DFT results

Within r2SCAN+rVV10, ZrTiNb3In (P4mm, tetragonal) is found to have a bulk elastic modulus of 134 GPa.

InTaCl3 (R-3, rhombohedral) was studied in r2SCAN, where its bulk elastic modulus equals 18 GPa.

Within r2SCAN, Li2Y2MgHfZr3N8 (P3m1, trigonal) is found to have a bulk elastic modulus of 184 GPa.

Mg2AlTaN4 (Pc) was studied in r2SCAN, where its bulk elastic modulus equals 149 GPa.

Within r2SCAN, Cr5C4N (Amm2, orthorhombic) is found to have a bulk elastic modulus of 369 GPa.

Within r2SCAN, TaO(AsO4) (C2) is found to have a bulk elastic modulus of 78 GPa.

Within r2SCAN, Sr2CaTi3Pd6Sb6 (P-3m1, trigonal) is found to have a bulk elastic modulus of 77 GPa.

Within r2SCAN+rVV10, ordered Dy5Se5.5S1.5 (P2/m, monoclinic) is found to have a bulk elastic modulus of 77 GPa.

TlMg2SbO6 (R3, rhombohedral) was studied in r2SCAN+rVV10, where its bulk elastic modulus equals 152 GPa.

AuSbTe3 (R3m, rhombohedral) was studied in r2SCAN+D4, where its bulk elastic modulus equals 63 GPa.

Within r2SCAN, CaBiO3 (R3) is found to have a bulk elastic modulus of 115 GPa.

MgTe2 (Pnnm, orthorhombic) was studied in r2SCAN, where its bulk elastic modulus equals 40 GPa.

Cs7Cu7O12(O2)2 (P-1, triclinic) was studied in r2SCAN+U, where its bulk elastic modulus equals 21 GPa.

Within r2SCAN, Ta2V3Ge (P63/mmc, hexagonal) is found to have a bulk elastic modulus of 199 GPa.

Within r2SCAN+rVV10, Tl3VO4 (P63, hexagonal) is found to have a bulk elastic modulus of 16 GPa.

Within r2SCAN, Ba5YO6 (C2/m) is found to have a bulk elastic modulus of 82 GPa.